Relaxed structures from a DFT study of these cases:
- an O vacancy with added 2 H near the interface of amorphous Al2O3 on SnO(001)
- an O vacancy near the interface of amorphous Al2O3 on SnO(001)

They can include metastable forms and reference structures, such as a clean host or a free molecule. Learned potentials proposed many of the starting structures, and made any amorphous part.

A periodic cell (Al50H2O122Sn48, charge +4), relaxed in r2SCAN+rVV10:
222
Lattice="10.7281 0 0 0 10.7281 0 0 0 28.4067" pbc="T T T"
Sn 7.116 2.057 1.644
Sn 4.568 4.716 1.649
Sn 10.004 4.787 1.615
Sn 7.159 7.474 1.627
Sn 9.727 10.157 1.647
Sn 1.785 2.07 1.699
Sn 1.839 7.493 1.868
Sn 4.302 10.074 1.875
O 8.595 3.442 2.69
O 8.627 6.127 2.723
O 5.674 0.693 2.833
O 0.329 0.773 2.83
O 3.258 6.094 2.823
O 5.942 6.064 2.826
O 0.352 8.837 2.849
O 8.351 0.78 2.908
O 3.229 3.405 2.869
O 5.914 3.372 2.926
O 0.538 3.454 2.937
O 0.59 6.149 2.935
O 5.723 8.739 2.867
O 8.408 8.809 2.889
O 2.989 0.734 3.007
O 3.032 8.748 3.173
Sn 9.797 2.121 3.949
Sn 7.303 4.756 3.898
Sn 4.476 2.08 4.022
Sn 1.906 4.742 4.009
Sn 4.545 7.354 4.042
Sn 9.808 7.454 3.961
Sn 7.075 10.129 3.992
Sn 1.615 10.168 4.08
Sn 7.164 2.044 6.434
Sn 4.617 4.711 6.447
Sn 1.797 2.002 6.485
Sn 9.984 4.693 6.465
Sn 1.815 7.369 6.502
Sn 7.197 7.423 6.484
Sn 9.764 10.028 6.496
Sn 4.399 10.065 6.492
O 5.744 0.697 7.604
O 3.241 3.359 7.575
O 8.629 3.36 7.589
O 3.266 6.027 7.62
O 8.633 6.054 7.563
O 0.361 0.642 7.655
O 3.052 0.668 7.715
O 8.411 0.693 7.668
O 5.935 3.388 7.713
O 5.944 6.084 7.706
O 0.386 8.685 7.67
O 3.081 8.696 7.746
O 5.754 8.767 7.687
O 0.573 3.316 7.782
O 0.602 5.998 7.755
O 8.429 8.735 7.785
Sn 9.822 1.988 8.741
Sn 1.964 4.67 8.746
Sn 7.31 4.719 8.745
Sn 4.498 2.032 8.752
Sn 9.857 7.34 8.798
Sn 4.51 7.374 8.767
Sn 1.721 10.04 8.789
Sn 7.078 10.119 8.772
Sn 4.428 4.72 11.074
Sn 10.085 4.432 11.154
Sn 1.822 7.356 11.24
Sn 9.787 9.943 11.242
Sn 1.839 1.794 11.273
Sn 7.312 1.924 11.309
Sn 7.09 7.433 11.286
Sn 4.403 10.11 11.427
O 0.385 0.531 12.339
O 8.744 3.174 12.348
O 8.623 5.833 12.342
O 3.224 6.008 12.33
O 8.399 0.458 12.429
O 3.539 3.299 12.369
O 0.574 5.891 12.428
O 0.349 8.569 12.435
O 0.718 3.204 12.452
O 5.877 6.052 12.548
O 5.749 8.786 12.502
O 5.734 0.84 12.638
O 8.431 8.469 12.62
O 3.021 8.719 12.565
O 3.016 0.667 12.792
H 8.352 5 12.781
H 6.438 5.536 13.141
Sn 9.887 7.178 13.414
Sn 2.002 4.576 13.496
Sn 9.909 1.935 13.611
Sn 4.365 7.416 13.702
Sn 1.603 9.966 13.734
Sn 7.132 10.013 13.703
Sn 4.361 1.936 13.772
O 10.384 4.522 15.632
Al 10.434 6.461 15.914
Sn 4.487 4.421 16.201
O 1.506 6.062 16.152
O 3.171 8.624 16.43
Al 1.175 4.258 16.641
O 0.161 8.128 16.677
O 8.889 6.097 16.892
Al 1.923 7.586 16.955
O 3.453 0.775 17.133
O 0.662 2.214 17.103
O 2.788 3.634 17.114
Al 9.411 4.43 17.116
O 9.076 0.088 17.275
O 8.52 2.977 17.426
Al 3.858 9.85 17.456
Al 9.952 9.281 17.64
Al 9.804 1.661 17.728
Al 2.345 1.955 17.71
O 5.698 3.943 17.789
O 8.349 8.583 17.92
O 5.658 9.406 17.959
O 0.169 4.679 18.096
Al 7.412 10.214 18.171
Al 7.021 2.886 18.449
O 4.413 6.548 18.443
Al 8.392 6.902 18.382
O 6.711 1.175 18.692
O 1.773 7.071 18.667
O 6.781 6.628 18.868
Al 5.529 7.89 18.922
O 2.941 9.546 18.976
Al 5.802 5.159 19.185
O 0 9.367 19.248
O 9.727 1.532 19.418
Al 0.51 5.879 19.401
O 2.338 1.816 19.538
O 9.454 6.201 19.586
Al 3.251 6.111 19.704
O 7.117 4.053 19.784
Al 1.649 8.505 19.945
O 7.786 10.114 19.959
Al 2.96 0.178 20.108
O 1.943 4.906 20.073
Al 6.462 0.699 20.491
O 4.593 5.131 20.483
Al 9.555 9.86 20.531
O 4.582 0.522 20.684
Al 2.131 3.225 20.736
O 5.701 8.351 20.666
O 0.597 7.191 20.8
O 3.069 7.425 20.912
Al 10.003 2.023 21.004
O 1.889 9.897 21.166
O 8.911 8.352 21.349
O 6.28 2.25 21.374
Al 9.341 6.56 21.387
O 0.639 2.964 21.556
Al 7.262 3.828 21.621
Al 7.203 8.927 21.575
O 10.04 0.366 21.725
O 3.585 3.101 21.735
O 8.874 3.114 21.811
O 7.791 5.728 21.882
Al 4.487 7.879 21.921
Al 4.673 1.761 21.994
O 6.858 10.61 22.102
Al 1.382 6.351 22.182
Al 4.308 4.771 22.279
O 10.517 5.495 22.339
O 4.935 6.427 22.751
Al 2.093 9.384 22.841
O 2.582 5.219 22.874
Al 10.102 3.81 22.979
O 5.997 4.254 23.009
O 3.857 9.154 22.977
O 6.837 8.154 23.104
Al 6.674 6.253 23.181
O 1.476 7.76 23.281
Al 10.48 0.52 23.477
Al 7.369 0.542 23.636
O 4.392 1.023 23.55
O 1.321 10.558 23.84
O 10.484 2.224 23.899
O 7.261 2.211 24.104
O 8.948 10.608 24.087
O 9.071 4.328 24.347
Al 4.659 9.895 24.392
O 3.976 3.615 24.592
Al 2.618 4.752 24.639
Al 5.837 3.282 24.698
O 6.4 10.323 24.827
O 7.119 6.547 24.865
Al 6.908 8.359 24.935
Al 1.425 7.371 25.011
Al 3.708 1.755 25.09
O 1.017 4.23 25.14
O 5.112 8.329 25.279
O 2.867 6.353 25.431
Al 8.348 2.904 25.453
O 10.637 6.65 25.484
Al 0.452 2.462 25.574
O 3.573 10.555 25.629
O 2.072 1.784 25.69
Al 10.04 4.959 25.716
O 1.4 8.862 25.833
Al 1.652 10.683 25.844
O 5.263 1.972 25.888
O 6.95 3.951 25.918
Al 9.085 10.529 25.896
O 10.666 0.546 25.988
O 8.45 8.795 26.018
Al 4.294 7.137 26.337
Al 6.296 0.682 26.438
O 8.002 1.125 26.383
Al 7.035 5.633 26.381
O 9.827 3.253 26.451
Al 9.56 7.485 26.699
O 8.739 5.904 26.883
O 5.523 6.155 27.026
Al 3.859 9.941 27.404
O 3.394 8.188 27.451
Al 1.568 8.646 27.639
O 5.51 10.432 27.589
O 2.108 10.367 27.7
O 10.644 8.1 27.907

A periodic cell (Al50H2O122Sn48, charge +4), relaxed in r2SCAN+rVV10:
222
Lattice="10.7281 0 0 0 10.7281 0 0 0 28.4067" pbc="T T T"
Sn 7.117 2.153 1.619
Sn 4.508 4.809 1.639
Sn 9.955 4.841 1.602
Sn 7.115 7.568 1.605
Sn 9.725 10.206 1.624
Sn 1.792 2.123 1.686
Sn 1.8 7.54 1.87
Sn 4.293 10.164 1.858
O 8.571 3.519 2.732
O 8.562 6.203 2.689
O 0.344 0.808 2.796
O 5.687 0.801 2.786
O 5.874 6.174 2.796
O 0.328 8.873 2.849
O 8.368 0.854 2.862
O 0.518 3.487 2.895
O 3.201 3.476 2.877
O 5.887 3.481 2.875
O 0.526 6.185 2.909
O 3.193 6.159 2.857
O 5.701 8.848 2.868
O 8.385 8.885 2.875
O 3.005 0.804 3.017
O 3.01 8.82 3.139
Sn 9.8 2.167 3.931
Sn 7.246 4.857 3.882
Sn 9.759 7.509 3.944
Sn 4.486 2.169 4.005
Sn 1.85 4.789 4.003
Sn 4.512 7.447 4.034
Sn 7.07 10.229 3.967
Sn 1.607 10.225 4.065
Sn 9.889 4.747 6.434
Sn 4.538 4.824 6.448
Sn 1.762 7.415 6.443
Sn 1.823 2.062 6.45
Sn 7.191 2.172 6.45
Sn 7.145 7.544 6.476
Sn 9.761 10.1 6.471
Sn 4.426 10.195 6.468
O 8.526 6.143 7.529
O 0.417 0.675 7.598
O 5.796 0.847 7.584
O 3.216 3.436 7.599
O 3.162 6.119 7.626
O 0.37 8.726 7.648
O 3.054 8.791 7.642
O 3.105 0.751 7.733
O 8.469 0.791 7.659
O 0.529 3.346 7.675
O 5.902 3.531 7.688
O 8.592 3.458 7.708
O 0.488 6.037 7.651
O 5.845 6.23 7.672
O 5.734 8.928 7.717
O 8.409 8.832 7.793
Sn 4.507 2.141 8.732
Sn 9.884 2.053 8.731
Sn 1.854 4.734 8.733
Sn 7.224 4.859 8.74
Sn 4.433 7.513 8.731
Sn 1.725 10.085 8.732
Sn 9.822 7.391 8.756
Sn 7.099 10.239 8.77
Sn 4.567 5.171 11.001
Sn 1.681 1.676 11.161
Sn 7.279 1.825 11.229
Sn 9.822 4.723 11.165
Sn 1.769 7.323 11.267
Sn 7.17 7.467 11.32
Sn 9.768 9.87 11.311
H 4.352 2.687 11.375
Sn 4.428 10.047 11.446
O 4.271 3.262 12.167
O 8.595 6.134 12.182
O 0.476 0.401 12.347
O 3.066 5.887 12.322
O 5.727 6.291 12.304
O 8.557 0.638 12.419
O 0.684 3.076 12.405
O 0.451 5.801 12.513
O 0.357 8.484 12.505
O 3.059 8.654 12.499
O 5.922 0.958 12.641
O 8.655 3.363 12.579
O 3.148 0.67 12.743
O 5.744 8.985 12.729
O 8.44 8.709 12.757
H 8.175 4.023 13.105
Sn 1.839 4.552 13.465
Sn 9.765 7.196 13.458
Sn 10.01 1.875 13.642
Sn 4.518 7.382 13.676
Sn 1.721 9.903 13.726
Sn 4.463 1.91 13.804
Sn 7.186 10.164 13.797
O 10.388 4.461 15.625
Al 10.425 6.412 15.899
O 1.51 5.995 16.113
Sn 4.48 4.489 16.254
O 3.18 8.566 16.433
Al 1.169 4.186 16.658
O 0.174 8.068 16.672
O 8.89 6.043 16.89
Al 1.932 7.52 16.933
O 3.463 0.723 17.127
O 0.679 2.183 17.096
O 2.796 3.6 17.119
Al 9.409 4.381 17.11
O 9.103 0.039 17.27
O 8.528 2.921 17.41
Al 3.866 9.797 17.447
Al 9.969 9.228 17.634
Al 9.821 1.614 17.722
Al 2.369 1.913 17.704
O 5.716 3.904 17.788
O 8.362 8.534 17.905
O 5.668 9.352 17.948
O 0.163 4.634 18.093
Al 7.426 10.163 18.159
Al 7.032 2.834 18.438
O 4.427 6.476 18.417
Al 8.401 6.855 18.378
O 1.786 7.01 18.649
O 6.723 1.123 18.682
O 6.792 6.58 18.868
Al 5.534 7.837 18.909
O 2.956 9.495 18.97
Al 5.827 5.104 19.192
O 0.013 9.312 19.242
O 9.743 1.499 19.409
Al 0.52 5.832 19.398
O 2.35 1.767 19.531
O 9.464 6.16 19.583
Al 3.263 6.053 19.69
O 7.14 3.997 19.779
Al 1.67 8.451 19.933
O 7.803 10.064 19.948
Al 2.971 0.128 20.1
O 1.954 4.851 20.059
Al 6.474 0.65 20.481
O 4.607 5.083 20.477
Al 9.57 9.806 20.526
O 4.593 0.475 20.674
Al 2.14 3.174 20.729
O 5.712 8.302 20.652
O 0.619 7.14 20.79
O 3.092 7.38 20.885
Al 10.015 1.976 20.999
O 1.9 9.846 21.156
O 8.922 8.302 21.346
O 6.29 2.201 21.365
Al 9.342 6.51 21.383
O 0.65 2.917 21.552
Al 7.273 3.775 21.618
Al 7.213 8.879 21.565
O 10.052 0.318 21.715
O 3.596 3.054 21.726
O 8.885 3.065 21.808
O 7.794 5.678 21.873
Al 4.498 7.833 21.91
Al 4.683 1.714 21.983
O 6.87 10.562 22.09
Al 1.383 6.301 22.182
Al 4.315 4.723 22.274
O 10.52 5.448 22.332
O 4.94 6.38 22.742
Al 2.102 9.337 22.832
O 2.588 5.173 22.867
Al 10.111 3.762 22.975
O 6.005 4.207 23.001
O 3.866 9.108 22.966
O 6.84 8.107 23.092
Al 6.678 6.205 23.172
O 1.487 7.713 23.274
Al 10.489 0.474 23.47
O 4.399 0.978 23.539
Al 7.378 0.497 23.625
O 1.331 10.511 23.83
O 10.492 2.178 23.891
O 7.269 2.165 24.094
O 8.956 10.563 24.076
O 9.078 4.283 24.34
Al 4.665 9.849 24.383
O 3.984 3.572 24.582
Al 2.627 4.709 24.634
Al 5.845 3.237 24.689
O 6.407 10.277 24.813
O 7.124 6.501 24.854
Al 6.912 8.314 24.923
Al 1.435 7.327 25.008
Al 3.715 1.71 25.079
O 1.023 4.187 25.129
O 5.117 8.284 25.269
Al 8.355 2.859 25.446
O 2.876 6.309 25.429
O 10.644 6.607 25.474
Al 0.459 2.418 25.566
O 3.582 10.513 25.62
O 2.08 1.742 25.677
Al 10.046 4.916 25.709
O 1.413 8.819 25.825
Al 1.66 10.639 25.834
O 5.27 1.927 25.878
O 6.957 3.907 25.909
Al 9.093 10.483 25.885
O 10.673 0.502 25.973
O 8.453 8.751 26.002
Al 4.301 7.1 26.338
Al 6.305 0.636 26.423
O 8.009 1.08 26.371
O 9.835 3.209 26.443
Al 7.041 5.589 26.371
Al 9.564 7.444 26.685
O 8.745 5.862 26.871
O 5.533 6.115 27.021
Al 3.865 9.908 27.401
O 3.404 8.153 27.453
Al 1.571 8.612 27.637
O 5.524 10.383 27.574
O 2.111 10.334 27.685
O 10.642 8.07 27.89

A periodic cell (Al50H2O122Sn48, charge +3, net moment 1 μB), relaxed in r2SCAN+rVV10:
222
Lattice="10.7281 0 0 0 10.7281 0 0 0 28.4067" pbc="T T T"
Sn 7.051 2.078 1.64
Sn 4.487 4.699 1.645
Sn 9.918 4.772 1.613
Sn 7.114 7.494 1.617
Sn 9.688 10.15 1.633
Sn 1.722 2.035 1.691
Sn 1.804 7.449 1.842
Sn 4.274 10.06 1.869
O 8.509 3.46 2.724
O 8.558 6.145 2.716
O 0.28 0.738 2.838
O 5.632 0.707 2.814
O 3.192 6.047 2.847
O 5.871 6.077 2.772
O 0.329 8.801 2.806
O 8.306 0.796 2.873
O 0.453 3.42 2.909
O 3.142 3.364 2.862
O 5.824 3.389 2.924
O 0.526 6.114 2.9
O 5.698 8.75 2.88
O 8.384 8.83 2.889
O 2.943 0.691 2.989
O 3.009 8.711 3.142
Sn 7.214 4.782 3.898
Sn 9.769 7.449 3.946
Sn 4.412 2.063 4.02
Sn 9.735 2.105 3.95
Sn 1.821 4.704 4.002
Sn 4.5 7.337 4.036
Sn 7.041 10.149 3.989
Sn 1.576 10.124 4.065
Sn 9.87 4.677 6.441
Sn 1.738 1.948 6.474
Sn 7.096 2.078 6.456
Sn 4.509 4.677 6.464
Sn 1.76 7.304 6.463
Sn 7.128 7.456 6.489
Sn 4.371 10.041 6.497
Sn 9.713 10.028 6.481
O 8.527 6.083 7.538
O 0.329 0.592 7.648
O 5.706 0.715 7.585
O 8.375 0.725 7.635
O 3.149 3.283 7.597
O 8.523 3.394 7.648
O 3.166 5.967 7.625
O 5.845 6.097 7.644
O 0.349 8.643 7.616
O 3.017 0.6 7.71
O 0.457 3.267 7.694
O 0.49 5.956 7.67
O 3.037 8.637 7.701
O 5.714 8.788 7.745
O 5.833 3.399 7.753
O 8.388 8.775 7.795
Sn 9.78 1.986 8.742
Sn 7.205 4.763 8.748
Sn 4.42 1.997 8.761
Sn 1.827 4.619 8.755
Sn 4.431 7.341 8.766
Sn 9.811 7.323 8.767
Sn 1.672 9.966 8.754
Sn 7.048 10.152 8.779
Sn 1.596 1.577 11.121
Sn 4.602 4.917 11.129
Sn 7.126 1.748 11.246
Sn 9.819 4.649 11.18
Sn 1.787 7.187 11.234
Sn 7.103 7.364 11.348
Sn 9.665 9.824 11.273
Sn 4.404 9.9 11.379
H 4.141 2.493 11.635
O 8.598 6.073 12.185
O 0.319 0.364 12.318
O 3.073 5.75 12.315
O 8.422 0.579 12.412
O 0.683 2.999 12.426
O 4.097 3.088 12.407
O 5.735 6.122 12.366
O 0.346 8.426 12.383
O 2.981 0.513 12.479
O 0.465 5.738 12.505
O 3.054 8.505 12.471
O 5.77 0.757 12.575
O 8.653 3.314 12.554
O 8.438 8.657 12.731
O 5.755 8.799 12.67
H 8.165 3.959 13.092
Sn 9.787 7.163 13.41
Sn 1.843 4.441 13.473
Sn 9.944 1.801 13.63
Sn 1.682 9.811 13.622
Sn 4.484 7.25 13.701
Sn 7.108 10.061 13.764
Sn 4.326 1.514 13.975
O 10.507 4.51 15.613
Al 10.435 6.511 15.878
Sn 4.623 4.173 15.974
O 1.545 6.188 16.039
O 3.192 8.705 16.409
Al 1.349 4.471 16.558
O 0.168 8.163 16.651
O 8.972 6.033 16.901
Al 1.95 7.669 16.921
O 2.788 3.573 16.993
Al 9.569 4.374 17.116
O 3.536 0.817 17.222
O 0.633 1.947 17.23
O 9.009 0.063 17.282
O 8.632 2.974 17.549
Al 3.901 9.88 17.462
Al 9.942 9.279 17.623
Al 2.331 1.95 17.7
O 5.748 3.977 17.736
Al 9.792 1.561 17.841
O 8.365 8.547 17.911
O 5.689 9.424 17.951
O 0.336 4.697 18.052
Al 7.401 10.213 18.149
Al 7.034 2.928 18.433
Al 8.431 6.863 18.367
O 4.45 6.629 18.483
O 1.804 7.112 18.633
O 6.737 1.213 18.683
O 6.821 6.639 18.868
Al 5.59 7.919 18.931
O 2.979 9.556 18.981
Al 5.796 5.192 19.121
O 0.029 9.408 19.205
Al 0.567 5.91 19.376
O 9.681 1.267 19.545
O 2.378 1.862 19.55
O 9.513 6.175 19.564
Al 3.293 6.162 19.708
O 7.116 4.092 19.77
Al 1.639 8.565 19.909
O 7.748 10.111 19.937
Al 2.998 0.219 20.079
O 1.983 4.965 20.098
Al 6.483 0.735 20.473
O 4.621 5.151 20.466
Al 9.579 10.036 20.452
O 4.613 0.552 20.685
Al 2.175 3.263 20.724
O 5.73 8.384 20.671
O 0.615 7.241 20.765
O 3.067 7.427 20.961
Al 10.032 2.011 21.051
O 1.915 9.945 21.143
O 8.972 8.43 21.285
O 6.31 2.286 21.367
Al 9.423 6.64 21.354
O 0.656 3.009 21.501
Al 7.266 8.975 21.538
Al 7.293 3.877 21.586
O 3.614 3.138 21.747
O 10.092 0.383 21.802
O 8.905 3.151 21.787
O 7.866 5.781 21.868
Al 4.519 7.916 21.915
Al 4.706 1.798 21.984
Al 1.472 6.409 22.124
O 6.91 10.658 22.091
Al 4.361 4.814 22.26
O 10.592 5.55 22.321
O 5.001 6.47 22.737
Al 2.127 9.431 22.812
Al 10.139 3.876 22.94
O 2.643 5.269 22.872
O 6.046 4.293 22.992
O 3.893 9.198 22.967
O 6.914 8.208 23.086
Al 6.745 6.314 23.152
O 1.51 7.809 23.255
Al 10.529 0.556 23.535
O 4.436 1.066 23.549
Al 7.412 0.583 23.624
O 1.391 10.604 23.843
O 10.55 2.285 23.874
O 7.312 2.25 24.104
O 8.978 10.655 24.11
O 9.123 4.376 24.329
Al 4.698 9.947 24.377
O 4.025 3.661 24.594
Al 2.672 4.805 24.626
Al 5.886 3.328 24.68
O 7.166 6.597 24.849
O 6.44 10.371 24.822
Al 6.954 8.41 24.912
Al 1.464 7.415 24.978
Al 3.756 1.806 25.086
O 1.076 4.287 25.152
O 5.157 8.376 25.26
Al 8.395 2.953 25.44
O 2.911 6.408 25.415
O 10.677 6.7 25.468
Al 0.509 2.528 25.551
O 3.622 10.601 25.628
O 2.119 1.831 25.687
Al 10.088 5.008 25.697
O 1.446 8.901 25.813
Al 1.703 10.723 25.821
O 10.708 0.587 25.94
O 5.312 2.021 25.883
O 6.998 4.001 25.901
Al 9.117 10.575 25.906
O 8.486 8.839 26.02
Al 4.337 7.186 26.318
Al 6.337 0.727 26.434
O 8.042 1.171 26.402
O 9.875 3.298 26.432
Al 7.078 5.683 26.361
Al 9.6 7.531 26.682
O 8.783 5.949 26.868
O 5.564 6.2 27.009
O 3.435 8.23 27.44
Al 3.898 9.986 27.401
Al 1.61 8.682 27.611
O 5.546 10.483 27.591
O 2.14 10.404 27.684
O 10.684 8.148 27.889

A periodic cell (Al50H2O122Sn48, charge +4), relaxed in r2SCAN+rVV10:
222
Lattice="10.7281 0 0 0 10.7281 0 0 0 28.4067" pbc="T T T"
Sn 7.111 2.154 1.612
Sn 4.505 4.809 1.632
Sn 9.955 4.838 1.597
Sn 7.118 7.568 1.597
Sn 9.725 10.204 1.619
Sn 1.785 2.12 1.681
Sn 1.802 7.537 1.87
Sn 4.292 10.164 1.857
O 8.564 3.517 2.721
O 8.564 6.201 2.681
O 0.339 0.804 2.793
O 5.681 0.801 2.781
O 8.363 0.852 2.849
O 5.875 6.175 2.785
O 0.331 8.869 2.844
O 0.512 3.483 2.892
O 3.195 3.474 2.866
O 5.88 3.483 2.867
O 0.527 6.18 2.904
O 3.195 6.158 2.855
O 5.705 8.848 2.859
O 8.387 8.883 2.869
O 3 0.803 3.008
O 3.014 8.819 3.134
Sn 9.793 2.164 3.925
Sn 7.244 4.857 3.874
Sn 9.76 7.506 3.939
Sn 4.48 2.17 3.998
Sn 1.848 4.785 3.999
Sn 4.516 7.446 4.029
Sn 7.07 10.228 3.96
Sn 1.606 10.223 4.061
Sn 1.816 2.061 6.441
Sn 7.186 2.175 6.434
Sn 9.891 4.747 6.422
Sn 4.538 4.826 6.435
Sn 1.766 7.414 6.431
Sn 7.151 7.546 6.462
Sn 9.765 10.099 6.459
Sn 4.426 10.196 6.453
O 8.53 6.145 7.515
O 0.414 0.673 7.591
O 5.793 0.849 7.57
O 8.465 0.792 7.635
O 3.211 3.435 7.582
O 0.492 6.035 7.636
O 3.166 6.119 7.614
O 0.376 8.723 7.632
O 3.06 8.792 7.624
O 3.102 0.751 7.715
O 0.524 3.345 7.668
O 5.897 3.533 7.674
O 8.586 3.459 7.689
O 5.849 6.233 7.653
O 5.741 8.93 7.699
O 8.416 8.834 7.779
Sn 4.503 2.142 8.716
Sn 9.876 2.053 8.72
Sn 1.855 4.733 8.722
Sn 7.224 4.86 8.726
Sn 9.827 7.391 8.743
Sn 4.439 7.514 8.716
Sn 1.729 10.083 8.72
Sn 7.102 10.242 8.751
Sn 4.572 5.171 10.978
Sn 1.695 1.679 11.151
Sn 7.283 1.824 11.197
Sn 9.828 4.731 11.157
Sn 1.776 7.325 11.243
H 4.355 2.691 11.347
Sn 7.179 7.474 11.302
Sn 9.772 9.873 11.297
Sn 4.445 10.062 11.401
O 4.267 3.267 12.138
O 8.603 6.141 12.172
O 0.475 0.405 12.332
O 3.076 5.896 12.303
O 5.735 6.291 12.277
O 8.555 0.643 12.4
O 0.709 3.075 12.405
O 0.458 5.804 12.503
O 0.372 8.486 12.49
O 3.073 8.665 12.457
O 5.912 0.944 12.587
O 8.679 3.369 12.567
O 3.143 0.679 12.692
O 8.457 8.715 12.745
O 5.766 8.981 12.673
H 8.195 4.021 13.101
Sn 9.778 7.201 13.446
Sn 1.853 4.561 13.458
Sn 10.019 1.877 13.626
Sn 4.526 7.394 13.635
Sn 1.738 9.907 13.692
Sn 4.466 1.911 13.781
Sn 7.184 10.17 13.764
O 10.386 4.467 15.634
Al 10.42 6.412 15.896
O 1.504 6.001 16.126
Sn 4.446 4.744 16.437
O 3.179 8.561 16.45
Al 1.164 4.188 16.675
O 0.162 8.073 16.675
O 8.882 6.048 16.895
Al 1.914 7.532 16.938
O 0.695 2.202 17.1
Al 9.402 4.386 17.113
O 3.466 0.732 17.151
O 2.798 3.646 17.172
O 9.107 0.044 17.286
O 8.531 2.92 17.416
Al 3.861 9.803 17.453
Al 9.964 9.23 17.645
Al 9.835 1.622 17.726
Al 2.39 1.942 17.717
O 5.73 3.925 17.832
O 8.354 8.537 17.915
O 5.663 9.345 17.956
O 0.149 4.64 18.105
Al 7.424 10.164 18.171
Al 7.039 2.829 18.445
O 4.41 6.439 18.379
Al 8.395 6.858 18.384
O 6.723 1.12 18.695
O 1.782 7.009 18.653
O 6.782 6.572 18.876
Al 5.522 7.827 18.907
O 2.953 9.494 18.976
Al 5.875 5.077 19.252
O 0.011 9.303 19.253
O 9.761 1.512 19.414
Al 0.515 5.835 19.405
O 2.35 1.771 19.545
O 9.458 6.169 19.595
Al 3.26 6.043 19.692
O 7.175 3.972 19.812
Al 1.676 8.447 19.94
O 7.806 10.062 19.961
Al 2.968 0.129 20.103
O 1.953 4.849 20.067
Al 6.471 0.647 20.494
O 4.615 5.095 20.488
Al 9.572 9.795 20.539
O 4.59 0.473 20.682
Al 2.139 3.174 20.74
O 5.715 8.292 20.651
O 0.629 7.133 20.801
O 3.113 7.388 20.863
Al 10.021 1.972 21.009
O 1.9 9.843 21.163
O 6.286 2.195 21.385
Al 9.329 6.501 21.394
O 8.92 8.295 21.361
O 0.653 2.916 21.573
Al 7.211 8.875 21.57
O 10.054 0.312 21.723
O 3.6 3.059 21.731
Al 7.28 3.755 21.653
O 8.89 3.048 21.832
O 7.784 5.669 21.883
Al 4.501 7.832 21.913
Al 4.676 1.709 21.994
O 6.865 10.555 22.1
Al 1.366 6.291 22.2
Al 4.311 4.722 22.289
O 10.508 5.442 22.342
O 4.931 6.378 22.753
Al 2.101 9.333 22.838
O 2.58 5.169 22.875
Al 10.116 3.752 22.992
O 6.001 4.206 23.017
O 3.865 9.104 22.97
O 6.83 8.101 23.095
Al 6.669 6.2 23.182
O 1.488 7.707 23.282
Al 10.487 0.467 23.479
O 4.389 0.973 23.548
Al 7.374 0.493 23.633
O 1.329 10.505 23.839
O 10.49 2.168 23.906
O 7.263 2.162 24.101
O 8.952 10.557 24.083
O 9.073 4.275 24.35
Al 4.66 9.843 24.391
O 3.979 3.567 24.589
Al 2.621 4.703 24.644
Al 5.839 3.232 24.703
O 6.402 10.273 24.819
O 7.122 6.498 24.861
Al 6.907 8.31 24.929
Al 1.432 7.323 25.017
Al 3.71 1.703 25.09
O 1.015 4.18 25.131
O 5.112 8.278 25.273
O 2.871 6.303 25.438
Al 8.351 2.853 25.457
O 10.64 6.601 25.477
Al 0.454 2.409 25.58
O 3.579 10.509 25.629
O 2.075 1.737 25.689
Al 10.04 4.911 25.718
O 1.411 8.814 25.834
Al 1.657 10.633 25.846
O 5.266 1.922 25.887
O 6.953 3.902 25.919
Al 9.089 10.477 25.894
O 10.669 0.495 25.984
O 8.448 8.746 26.006
Al 4.297 7.096 26.344
Al 6.301 0.63 26.43
O 8.006 1.076 26.375
Al 7.038 5.585 26.378
O 9.831 3.205 26.454
Al 9.559 7.44 26.69
O 8.742 5.857 26.876
O 5.529 6.111 27.025
Al 3.862 9.903 27.415
O 3.402 8.149 27.459
Al 1.568 8.605 27.647
O 5.525 10.372 27.577
O 2.106 10.328 27.693
O 10.636 8.065 27.893
